Formula; Space group; Case; Method; Volume per atom [Å³ per atom]
IrCr2SbO8; Cmmm; -1.5% [001] uniaxial strain; DFT (PBEsol); 10.3